Calculated properties

Crystal & Case & Functional & Remark & Result \\
\hline
N vacancy near the interface of SiO$_{2}$ on the polar faces of Al$_{0.25}$Ga$_{0.75}$N & 5.9 Å deep in Al$_{0.25}$Ga$_{0.75}$N from interface 2, the N-polar (000$\bar{1}$) face of Al$_{0.25}$Ga$_{0.75}$N in contact with SiO$_{2}$, coordinated by 2 Al and 2 Ga & r²SCAN & one site in one model; a metastable level in HSE06; not converged with the cell's size; an unsure charge correction; the same calculation in HSE06 missed its lab check & transition level above valence band of Al0.25Ga0.75N (+3/+2) 0.54 eV; transition level above valence band of Al0.25Ga0.75N (+2/+1) 0.52 eV \\
Al vacancy near the interface of Si$_{3}$N$_{4}$ on the polar faces of Al$_{0.25}$Ga$_{0.75}$N & 3.9 Å into Al$_{0.25}$Ga$_{0.75}$N from interface 2, N-polarity (000$\bar{1}$) face of Al$_{0.25}$Ga$_{0.75}$N touching Si$_{3}$N$_{4}$, 4 bonds to N & r²SCAN & one site in one model; a nearby site is lower; a lower state of another sort isn't counted; the same calculation in HSE06 missed its lab check & transition level above valence band of Al0.25Ga0.75N (-1/-2) 1.64 eV \\